Calculated properties

Compound  Space group  Method  Result  observed
InF3  Pm-3m  HSE06  theoretical smallest direct band-gap energy Eg,dir 6.89 eV  InF3 (R-3c): band gap = 8.2 eV
Cs3PdF5  Pnma  r2SCAN+rVV10  E_f -2.5 eV/atom  -
Ba4Ag3  I-43d  GGA-PBE  ρ_calc 5.15 g cm⁻³; formation energy with respect to competing phases 28 meV per atom; E_coh 2.38 eV/atom; DOS(EF) 1.00 per eV per atom  -
Cs2Cd6As5  I4/mmm  r²SCAN  root mean square Fermi velocity 2.90 10⁵ m/s; ωp,mid/ωp,min 5.2  -
YPd2Al  P63/mmc  r²SCAN  magnetic moment per atom 0.0 μ_B/atom  -
CsLiCl2  P4/nmm  r2SCAN+rVV10  orientation-averaged dn/dp 20.94 10⁻³ per GPa; maximum stress-optic coefficient 18.5 per TPa; max. AOFM for longitudinal acoustic waves 14.34 10⁻¹⁵ s³/kg; max. Brillouin FOM (n⁷p²/ρv) 201.7 10⁻⁹ m² s/kg  -
CuTe2I  P1  HSE06+D3  magnetic moment per atom 0.0 μ_B/atom  -
SrBiO2I  I4mm  r²SCAN  theoretical smallest direct band-gap energy Eg,dir 2.72 eV  -